| Compound | Symmetry | Case | Theory | Result |
|---|---|---|---|---|
| Ba<sub>3</sub>NiAu | C2/m | (2 0 -1) surface, Ba-terminated, with Ba, Ba and Ni beneath | r2SCAN+rVV10 | displacement of surface barium atoms away from the middle of the slab -0.06 Å |
| Ba<sub>2</sub>Mn<sub>2</sub>As<sub>2</sub>O | C2/m | (1 1 1) surface, Mn-terminated, with Ba beneath | r2SCAN meta-GGA | displacement of surface manganese atoms away from the middle of the slab -0.29 Å |
| HoPdGa | Pnma | (100) surface, ending in Ho over Ga | r2SCAN meta-GGA | displacement of surface holmium atoms away from the middle of the slab -0.30 Å |
| BaLa<sub>2</sub>ZnO<sub>5</sub> | I4/mcm | (1 0 1) surface, terminated by a half layer of O, with La beneath | r2SCAN meta-GGA | displacement of surface oxygen atoms away from the middle of the slab -0.30 Å |
| SrCu<sub>2</sub>Ga | R-3m | (10-14) surface, Cu-terminated, with SrGa beneath | r2SCAN meta-GGA | displacement of surface copper atoms away from the middle of the slab -0.30 Å |
| Na3AlS3 | P21/c | (10-2) surface, ending in Na over Na and 2 S | r2SCAN meta-GGA | displacement of surface sodium atoms away from the middle of the slab -0.25 Å |
| CrB-type ZrAl | Cmcm | (010) surface, ending in Zr over Al | r2SCAN meta-GGA | displacement of surface zirconium atoms away from the middle of the slab -0.18 Å |
| hafnium triselenide | P2<sub>1</sub>/m | (1 0 -1) surface, terminated by a half layer of Se, with Hf, a half layer of Se and Se beneath | r2SCAN+rVV10 | displacement of surface selenium atoms away from the middle of the slab -0.04 Å |
| Sc4SiS2 | Cmcm | (001) surface, ending in half a plane of ScSi over Sc | r2SCAN meta-GGA | displacement of surface silicon atoms away from the middle of the slab -0.45 Å; displacement of surface scandium atoms away from the middle of the slab -0.03 Å |
| B2 HoHg | - | (1 1 1) surface, terminated by a half layer of Hg, with Ho beneath | r2SCAN meta-GGA | displacement of surface mercury atoms away from the middle of the slab -0.25 Å |
| Li<sub>4</sub>SeO<sub>5</sub> | C2/c | (0 0 1) surface, Li-terminated, with O and Li beneath | r2SCAN meta-GGA | displacement of surface lithium atoms away from the middle of the slab -0.21 Å |
| MgZn<sub>2</sub>F<sub>6</sub> | P4<sub>2</sub>/mnm | (1 0 0) surface, terminated by 3 F, with MgZn<sub>2</sub> beneath | r2SCAN meta-GGA | displacement of surface fluorine atoms away from the middle of the slab 0.07 Å |
| HfRu<sub>3</sub>Ga<sub>2</sub> | P-3m1 | (10-10) surface, terminated by a half layer of HfRu, with RuGa beneath | r2SCAN meta-GGA | displacement of surface hafnium atoms away from the middle of the slab -0.14 Å; displacement of surface ruthenium atoms away from the middle of the slab -0.33 Å |
| La2(SO4)3 | C2/c | (100) surface, ending in half a plane of O over S | r2SCAN meta-GGA | displacement of surface oxygen atoms away from the middle of the slab 0.02 Å |
| AuInSe<sub>2</sub> | I-42m | (1 0 5) surface, Se-terminated, with Au and In beneath | r2SCAN+rVV10 | displacement of surface selenium atoms away from the middle of the slab -0.07 Å |
| CaRhIn | Pnma | (1 0 0) surface, Ca-terminated, with In beneath | r2SCAN meta-GGA | displacement of surface calcium atoms away from the middle of the slab -0.19 Å |